Computed values

VMo (Cmmm) was studied in DFT (r2SCAN), where its electronic DOS in a window of about ±0.2 eV centered on the Fermi energy equals 0.868 states/eV per atom, its avg. Fermi velocity v_F equals 5.189 10⁵ m/s, its ħω_p (directional average) equals 7.375 eV and its mean ρ_0 × λ over crystal directions equals 5.985 10⁻¹⁶ Ω m².
Within hybrid DFT (HSE06), VSiO2 (R-3m) (remark: doubtful: the run may have ended in a false, metastable or unconverged electronic or spin state) is found to have an electronic DOS in a window of about ±0.2 eV centered on the Fermi energy of 0.493 states/eV per atom and an avg. Fermi velocity v_F of 4.488 10⁵ m/s.
Hf2Pt3Al (R-3m) was studied in WC, where its electronic DOS in a window of about ±0.2 eV centered on the Fermi energy equals 0.904 states/eV per atom.
YSc2Au3 (P4/mmm) was studied in DFT (PBEsol), where its electronic DOS in a window of about ±0.2 eV centered on the Fermi energy equals 0.730 states/eV per atom, its arithmetic mean of the Voigt and Reuss shear moduli equals 39.04 GPa, its Hill-averaged Young's modulus equals 104.7 GPa, its single-crystal elastic constant C11 equals 148.1 GPa, its single-crystal elastic constant C12 equals 91.62 GPa and its single-crystal elastic constant C13 equals 85.62 GPa.
Within PBEsol+SOC, Ti3NbNi2 (P4/mmm) is found to have an electronic DOS in a window of about ±0.2 eV centered on the Fermi energy of 1.291 states/eV per atom.
Within MS-B86bl, NiCu4 (I4/m) (in the PdCu4 lattice) is found to have an electronic DOS in a window of about ±0.2 eV centered on the Fermi energy of 0.464 states/eV per atom.
Pt2B (P63/mmc) (+0.75% (0001) biaxial strain) was studied in PBEsol+SOC, where its electronic DOS in a window of about ±0.2 eV centered on the Fermi energy equals 0.572 states/eV per atom.
ZrNi4Ag (F-43m) (+1.2% (001) biaxial strain) was studied in DFT (LDA), where its electronic DOS in a window of about ±0.2 eV centered on the Fermi energy equals 0.702 states/eV per atom, its energy relative to the unstrained structure equals 4.203 meV atom⁻¹ and its mean in-plane stress (negative in compression) equals 4.370 GPa.
L12 TiRh3 ([111] axis strained uniaxially by -3%) was studied in MS2, where its electronic DOS in a window of about ±0.2 eV centered on the Fermi energy equals 0.762 states/eV per atom and its avg. Fermi velocity v_F equals 4.493 10⁵ m/s.
Within hybrid DFT (HSE06), B5N3Sb2 (Imm2) is found to have an electronic DOS in a window of about ±0.2 eV centered on the Fermi energy of 0.124 states/eV per atom.
Ir5RhSi4 (C2/m) (+3.6% (001) biaxial strain) was studied in r²SCAN+SOC, where its electronic DOS in a window of about ±0.2 eV centered on the Fermi energy equals 0.228 states/eV per atom.
Within hybrid DFT (HSE06), ScTaAl4 (F-43m) is found to have an electronic DOS in a window of about ±0.2 eV centered on the Fermi energy of 0.158 states/eV per atom.
Within WC, Ti2CuZn (I4/mmm) is found to have an electronic DOS in a window of about ±0.2 eV centered on the Fermi energy of 1.184 states/eV per atom and an avg. Fermi velocity v_F of 3.446 10⁵ m/s.
Within mTASK, ZrNbF6 (Fm-3m) (in the TiNbF6 lattice) (remark: doubtful: a missing or small moment may come from starting with too little spin, or none) is found to have an electronic DOS in a window of about ±0.2 eV centered on the Fermi energy of 1.023 states/eV per atom.
Ti2RhPtGa2 (P-6m2) was studied in BLYP, where its electronic DOS in a window of about ±0.2 eV centered on the Fermi energy equals 0.653 states/eV per atom.
NbHfC (P3m1) was studied in optB88-vdW, where its electronic DOS in a window of about ±0.2 eV centered on the Fermi energy equals 0.988 states/eV per atom and its avg. Fermi velocity v_F equals 2.783 10⁵ m/s.